Calculated properties

According to HISS, Pb incorporated on the Si sublattice (PbSi) in alpha-quartz silica (total spin moment of 0 μB in the 0 charge state and 1 μB in the -1 charge state) (remark: such barriers missed their lab check, and real ones can be far lower) has a Marcus barrier for valence-band hole capture by the -1 charge state of 2.45 eV.
At the DD-r2SCAN level, Te on O's site in monoclinic ZrO2 [P21/c] (on the O site with 3 Zr neighbours at a mean 2.09 Å, net spin 0 μB at charge +2 and 1 μB at charge +1, in a metastable form at charge +1) (remark: it has rearranged away from the named sites; one charge is never the lowest (negative U); such barriers missed their lab check, and real ones can be far lower) shows a Marcus barrier height for electron trapping at the defect with charge +2 of 0.08 eV.
At the r2SCAN meta-GGA level, Zn on Si's site next to a vacancy of Si in diamond cubic Si [Fd-3m] (net spin 0 μB at charge 0 and 1 μB at charge -1) (remark: it has rearranged away from the named sites; the carrier changes its orbital on the way; such barriers missed their lab check, and real ones can be far lower) shows a Marcus barrier height for electron trapping at the defect with charge 0 of 0.73 eV.
At the DD-r2SCAN level, Cd incorporated on the Al sublattice (CdAl) in alpha-alumina [R-3c] (total spin moment of 1 μB in the 0 charge state and 0 μB in the -1 charge state) (remark: such barriers missed their lab check, and real ones can be far lower) shows a Marcus barrier for valence-band hole capture by the -1 charge state of 0.16 eV.
According to HSE06 hybrid DFT, Ni incorporated on the Hf sublattice (NiHf) in m-hafnium oxide (total spin moment of 2 μB in the 0 charge state and 1 μB in the -1 charge state) (remark: the spin is unsure; from an extrapolated curve; such barriers missed their lab check, and real ones can be far lower) has a Marcus barrier height for electron trapping at the defect with charge 0 of 2.38 eV.
According to DD-r2SCAN, Ge on N's site in wurtzite GaN [P63mc] (net spin 0 μB at charge +5 and 1 μB at charge +4, in a metastable form at charge +4) (remark: it has rearranged away from the named sites; the same atoms are lower as another defect; one charge is never the lowest (negative U); an unsure charge correction; the carrier changes its orbital on the way; such barriers missed their lab check, and real ones can be far lower) has a Marcus barrier height for electron trapping at the defect with charge +5 of 0.29 eV, a classical barrier for hole capture at charge state +4 (configuration-coordinate diagram) of 0.02 eV and a Marcus barrier for valence-band hole capture by the +4 charge state of 0.02 eV.
At the r2SCAN meta-GGA level, a N antisite on the Si site (NSi) in β-silicon nitride [P63/m] (total spin moment of 1 μB in the -4 charge state and 0 μB in the -5 charge state) (remark: one charge is never the lowest (negative U); the same atoms are lower as another defect; an unsure charge correction; the carrier moves to other atoms on the way, and a lower barrier may exist; such barriers missed their lab check, and real ones can be far lower) shows a Marcus barrier for valence-band hole capture by the -5 charge state of 1.63 eV.
According to HSE06 hybrid DFT, Au at an interstitial site (Au_i) in 4H-silicon carbide [P63mc] (total spin moment of 1 μB in the +2 charge state and 0 μB in the +1 charge state, with a metastable structure in the +1 charge state) (remark: such barriers missed their lab check, and real ones can be far lower) has a Marcus barrier for valence-band hole capture by the +1 charge state of 0.02 eV.
At the DD-r2SCAN level, Se on Ge's site in diamond-cubic Ge [Fd-3m] (net spin 1 μB at charge +1 and 0 μB at charge 0) (remark: such barriers missed their lab check, and real ones can be far lower) shows a Marcus barrier height for electron trapping at the defect with charge +1 of 1.14 eV.
According to HSE06 hybrid DFT, interstitial Mn in zinc-blende SiGe [F-43m] (an ordered alloy, net spin 4 μB at charge +1 and 3 μB at charge 0) (remark: the spin is unsure; such barriers missed their lab check, and real ones can be far lower) has a Marcus barrier height for electron trapping at the defect with charge +1 of 0.00 eV and a Marcus barrier for valence-band hole capture by the 0 charge state of 2.39 eV.
According to HISS, Cu on Hf's site in HfZrO4 [Pc] (net spin 1 μB at charge -2 and 0 μB at charge -3) (remark: the host also self-traps holes; such barriers missed their lab check, and real ones can be far lower) has a Marcus barrier for valence-band hole capture by the -3 charge state of 2.43 eV.
According to HISS, an O self-interstitial (O_i) in bixbyite indium oxide (total spin moment of 1 μB in the -1 charge state and 0 μB in the -2 charge state) (remark: one charge is never the lowest (negative U); the host also self-traps holes; such barriers missed their lab check, and real ones can be far lower) has a Marcus barrier for valence-band hole capture by the -2 charge state of 0.15 eV.
At the r2SCAN meta-GGA level, Al on Ga's site next to a vacancy of O in InGaZnO4 [P2/m] (with its cations ordered, on the O site with 1 Ga + 3 In neighbours at a mean 2.15 Å, net spin 1 μB at charge +1 and 0 μB at charge 0, in a metastable form at charge 0) (remark: one charge is never the lowest (negative U); the pair isn't bound at some charges; one charge would lose its carrier to a band; from an extrapolated curve; such barriers missed their lab check, and real ones can be far lower) shows a Marcus barrier height for electron trapping at the defect with charge +1 of 0.22 eV and a Marcus barrier for valence-band hole capture by the 0 charge state of 0.52 eV.